According to DFT (PBE), the (110) facet of SnAuNi2 in Fm-3m (6.6 Å thick layer) has a mean distance to the nearest neighbour of 2.636 Å, a distance between the film's outermost nuclei of 4.613 Å and a shortest distance between two atoms of 2.592 Å.
At the rev-vdW-DF2 level, a 2D sheet of InBiSnTe4 in R3m (N = 2 layers) shows a mean distance to the nearest neighbour of 3.055 Å, a height between the outermost atoms of 24.74 Å and a mean spacing of the layers of 13.79 Å.
According to DFT (r2SCAN), the (001) facet of CrMoSi2 in P21 (14.1 Å thick layer) has a mean distance to the nearest neighbour of 2.380 Å, a distance between the film's outermost nuclei of 12.41 Å and a shortest distance between two atoms of 2.316 Å.
At the DFT (PBE) level, the (10-10) facet of FePt in R-3m (4.7 Å thick layer) shows a mean distance to the nearest neighbour of 2.519 Å, a distance between the film's outermost nuclei of 3.571 Å and a shortest distance between two atoms of 2.433 Å.
According to PBE+D3(BJ), a 2D sheet of monoclinic GaTe in C2/m (N = 2 layers) has a mean distance to the nearest neighbour of 2.560 Å, a height between the outermost atoms of 12.84 Å and a mean spacing of the layers of 7.355 Å.
At the DFT (PBEsol) level, the (100) surface of ZrTiO4 in C2/m (10.1 Å film) shows a mean distance to the nearest neighbour of 1.961 Å, a distance between the film's outermost nuclei of 8.996 Å and a shortest distance between two atoms of 1.899 Å.
According to rev-vdW-DF2, a sheet of SnSb2Te4 in R-3m (1 layer) has a mean distance to the nearest neighbour of 3.069 Å, a height between the outermost atoms of 11.16 Å and a lattice constant a of 4.333 Å.
According to DFT (PBE), the (001) facet of Co in Fd-3m (7.6 Å thick layer) has a mean distance to the nearest neighbour of 2.342 Å, a distance between the film's outermost nuclei of 6.466 Å and a shortest distance between two atoms of 2.183 Å.
At the DFT (PBEsol) level, the (010) facet of PdIrSi2 in Pmn21 (10.8 Å thick layer) shows a mean distance to the nearest neighbour of 2.397 Å, a distance between the film's outermost nuclei of 9.773 Å and a shortest distance between two atoms of 2.329 Å.
According to DFT (PBE), the (100) surface of γ-TiCu in P4/nmm (10.9 Å film) has a mean distance to the nearest neighbour of 2.583 Å, a distance between the film's outermost nuclei of 9.300 Å and a shortest distance between two atoms of 2.542 Å.
At the DFT (PBEsol) level, the (010) surface of ZrTiN2 in Pmmn (6.6 Å film) shows a mean distance to the nearest neighbour of 2.115 Å, a distance between the film's outermost nuclei of 4.590 Å and a shortest distance between two atoms of 2.000 Å.
At the DFT-LDA level, the (001) facet of SnBaGe2 in Cmcm (10.4 Å thick layer) shows a mean distance to the nearest neighbour of 2.831 Å, a distance between the film's outermost nuclei of 7.726 Å and a shortest distance between two atoms of 2.560 Å.
At the DFT (PBEsol) level, the (11-20) facet of Ga2CuSiN4 in P-6m2 (4.8 Å thick layer) shows a mean distance to the nearest neighbour of 1.837 Å, a distance between the film's outermost nuclei of 3.850 Å and a shortest distance between two atoms of 1.709 Å.
At the r2SCAN+D3(BJ) level, a 2D sheet of SnCuO2 in P4mm (number of layers: 1) shows a mean distance to the nearest neighbour of 2.000 Å, a height between the outermost atoms of 1.521 Å and a lattice constant a of 3.786 Å.
According to DFT (PBEsol), the (111) facet of simple cubic Ge (9.2 Å thick layer) has a mean distance to the nearest neighbour of 2.603 Å, a distance between the film's outermost nuclei of 7.481 Å and a shortest distance between two atoms of 2.577 Å.
According to DFT (PBE), the (010) facet of IrWO4 in Cmmm (6.8 Å thick layer) has a mean distance to the nearest neighbour of 1.981 Å, a distance between the film's outermost nuclei of 6.080 Å and a shortest distance between two atoms of 1.958 Å.